Formula & Symmetry & Method & Theoretical energy band gap [eV] \\
\hline
potassium gold fluoride (K$_2$AuF$_5$) & #63 & HSE06@PBE & 2.75 \\
TiSi$_2$O$_6$ & #21 & r²SCAN & 4.70 \\
GaNbC2 & P63mc & r2SCAN+rVV10 & 0.37 \\
titanium tin carbide (Ti$_3$SnC$_4$) & #215 & GGA-PBEsol & 1.24 \\